With HSE06, we obtain for a Pb-for-Sn substitution in tetragonal Sr2SnO4 (space group P42/ncm, #138) (1-in-4 replacement) a substitution energy E_sub of 3.07 eV.
With PBEsol, we obtain for a neutral Co vacancy in shandite Co3Sn2Se2 (space group R-3m) (28-atom cell) a DOS within ~0.4 eV of E_F of 0.647 states/eV per atom and a highest spin moment of any atom of 0.000 μB.